DFT results

## orthorhombic ZrDy2S5 [Pnma]
r2SCAN, on the structure from HSE06 results
optical relative permittivity at the r²SCAN level: 8.31

## rhombohedral Ti2ON [R-3m]
r²SCAN results
current spin polarization P (majority minus minority): 0.00 %
lowest plasma frequency ω_p along any direction: 2.61 eV
ħω_p (largest principal component): 7.14 eV
resistivity scaling figure of merit ρ_0 × λ: 8.2 10⁻¹⁶ Ω m²
ρλ along the best axis: 5.9 10⁻¹⁶ Ω m²
resistivity times electron mean free path along the axis where the product is largest: 38.5 10⁻¹⁶ Ω m²

## monoclinic PdLi2O3 [C2/m]
r²SCAN results
bulk modulus B: 117 GPa

## rhombohedral Sc8N5 [R-3m]
phonons alone in r2SCAN, at 300 K results
electron λ_mfp (300 K, r2SCAN, any SOC correction applied): 6.4 nm
r2SCAN electron-phonon resistivity at 300 K, SOC-corrected where applicable: 34.92 micro-ohm cm

## monoclinic Sb2TeS2 [C2/m]
AMSET without the carriers' screening of phonons (r2SCAN's bands fitted to HSE06's, with spin-orbit coupling) results
fraction of electron scattering due to polar phonons in the pure crystal at 600 K: 94 %
AMSET n-type PF_best/PF_worst at 600 K and the optimal doping for the best axis: 2.7
peak n-type thermoelectric power factor S²σ at 600 K along the most favorable axis, from AMSET: 11.5 μW/(cm K²)
n-type electrical conductivity from AMSET at a carrier density of 10¹⁹ cm⁻³ and T = 600 K: 35 S/cm
AMSET-calculated mobility at 600 K for an electron concentration of 10¹⁹ cm⁻³: 22 cm2/V·s

## hexagonal W5Si3N [P63/mcm], (0001) surface
r²SCAN results
specific surface energy: 1.75 J/m2

## Na2PtSe2 [Cmc21]
r2SCAN+rVV10 results
calculated density: 6.04 g cm⁻³
energy relative to the most stable decomposition products: -30 meV atom⁻¹
crystal binding energy relative to isolated atoms: 3.69 eV per atom

## Ca2Pd4In3 [C2/m]
r²SCAN results
modulus of elasticity in shear: 22 GPa
Young's modulus (Y): 57 GPa

## tetragonal Hf2Tb2O5Se2 [I4/mmm]
DD-RSH-CAM results
remark: 4f levels left out
calculated excess of the smallest direct bandgap over the fundamental bandgap at the DD-RSH-CAM level: 0.00 eV

## forsterite (dimagnesium silicate)
r²SCAN results
r2SCAN-BTE phonon thermal conductivity at 300 K, maximised over all directions: 13.97 W/m·K
relative increase in r²SCAN κ_lat at T = 300 K on removing phonon-isotope scattering: 1.92 %

## rhombohedral CaNi3C4O12 [R32], (01-12) surface
r2SCAN+U results
specific surface energy: 0.76 J/m2

## hexagonal GaFe3Si2 [P6/mmm]
r2SCAN+DMFT at 600 K with a fixed double counting, paramagnetic, from the conductivity under 0.5 eV results
DMFT plasma frequency from the optical conductivity below 0.5 eV: 4.34 eV

## monoclinic VB2O4 [C2/c], temperature: 300
Boltzmann equation in the hybrid HSE06 results
remark: without scattering by spins
direction-averaged lattice thermal conductivity κ_lat at 300 K from the HSE06 phonon BTE: 40.66 W/m·K
min. principal κ_L (300 K, BTE, HSE06): 34.10 W/m·K
ratio of maximum to minimum directional lattice thermal conductivity at 300 K from the Boltzmann transport equation with HSE06: 1.45

## cubic V2Si2O7 [Fd-3m]
r2SCAN+rVV10 results
remark: the magnetic order is undecided
site magnetic moment (max.): 1.56 Bohr magnetons
saturation magnetization: 0.50 T
E(lowest non-FM order) − E(FM): 0.0 meV per magnetic atom

## orthorhombic Pd3Rb2Se4 [Fddd]
r2SCAN+rVV10 results
calculated density: 5.67 g cm⁻³
energy relative to the most stable decomposition products: -58 meV atom⁻¹
crystal binding energy relative to isolated atoms: 3.68 eV per atom

## monoclinic ZnAg2SiO4 [Pc]
TASK results
calculated E_g^dir − E_g (TASK): 0.11 eV

## hexagonal Al4Ti8C3O [P63/mmc], temperature: 300, grain: 20
r²SCAN results
four-phonon scattering fraction for heat-carrying modes at 300 K from the Boltzmann transport equation with r2SCAN: 8.1 %
mean free path above which phonons carry half of the heat at 300 K (Boltzmann transport, r²SCAN): 57.4 nm

## monoclinic ZrKF5 [P21/c]
PBE0 results
total (electronic + ionic) dielectric constant: 5.7

## orthorhombic Pd2Pr3Ge3 [Cmcm]
r²SCAN results
bulk modulus B: 77 GPa

## Pd2Te3 [R-3m]
r2SCAN+rVV10 results
bulk modulus B: 66 GPa

## monoclinic Mn2BaO4 [P21/m]
Boltzmann equation in r2SCAN+U results
coherence fraction κ_C/κ_L at 300 K (r2SCAN+U, BTE): 8.00 %
mean relative phonon linewidth at 300 K (r2SCAN+U): 2.7 %

## C15 LaNi2 [Fd-3m]
r²SCAN results
modulus of elasticity in shear: 31 GPa
Young's modulus (Y): 85 GPa

## NiAs-type IrSb
r²SCAN results
atomic volume: 19.5 Å³/atom

## rhombohedral Mg3Si9B36C [R3m]
r²SCAN results
modulus of elasticity in shear: 128 GPa
Young's modulus (Y): 306 GPa

## trigonal ZrGe2O6 [P-31m], carriers: electrons
a thermal average over PBEsol's bands (fitted to HSE06's, with spin-orbit coupling) results
electron conductivity effective mass (HSE06): 1.014 mₑ

## monoclinic Nb2SbS2 [P21/m]
r²SCAN results
atomic volume: 20.8 Å³/atom

## CuPt-ordered Ga0.5Al0.5As
r2SCAN+rVV10 results
calculated density: 4.52 g cm⁻³
energy relative to the most stable decomposition products: 3 meV atom⁻¹
crystal binding energy relative to isolated atoms: 3.75 eV per atom

## tetragonal PbGeO4 [I-4]
HSE results
remark: relaxed again to a c axis 9% longer than its try's
highest zone-centre vibrational wavenumber from HSE06, excluding the LO shift: 838 1/cm
HSE06 I_IR of the most intense line: 1699 km/mol per formula unit
summed intensity of all IR-active modes per unit volume with the HSE06 hybrid functional: 32.66 km/mol per Å³
HSE06 intensity of the strongest IR band as a share of the total IR intensity: 44 %
HSE06 frequency of the most intense IR mode: 771 1/cm

## orthorhombic TmNdTe3 [Pnma]
Boltzmann equation in r2SCAN+rVV10 results
off-diagonal share of the lattice thermal conductivity at 300 K from r2SCAN Boltzmann transport: 16.41 %
highest-to-lowest directional ratio of lattice thermal conductivity κ_l at 300 K obtained by solving the BTE with r2SCAN force constants: 1.34
minimum principal component of κ_ph(300 K) from the BTE at the r²SCAN level: 1.00 W/m·K
mean relative phonon linewidth at 300 K (BTE, r2SCAN): 2.10 %
r²SCAN+rVV10 κ_l,avg at T = 300 K: 1.13 W/m·K

## orthorhombic InZn2PN4 [Pmn21]
phonons at Γ and the response to a field (r2SCAN) results
static dielectric constant ε_s (AMSET input): 10.8
effective PO phonon energy ħω_PO: 75 meV

## cubic AuCu4Th [F-43m]
r²SCAN results
formation enthalpy: -0.30 eV per atom

## orthorhombic calcium hafnium oxide [Pnma], temperature: 300
HSE results
largest principal value of the lattice thermal conductivity tensor at 300 K (HSE06, phonon BTE): 5.15 W/m·K
mean lattice contribution to the thermal conductivity at 300 K with all elements monoisotopic (Boltzmann equation, HSE06): 4.82 W/m·K
four-phonon scattering fraction for heat-carrying phonons at 300 K (BTE, HSE06): 10.6 %
phonon mean free path at 50% cumulative lattice thermal conductivity at 300 K (BTE, HSE06): 30.0 nm
κ_L along a at 300 K (HSE06, BTE): 4.30 W/m·K
κ_L along b at 300 K (BTE, HSE06): 4.90 W/m·K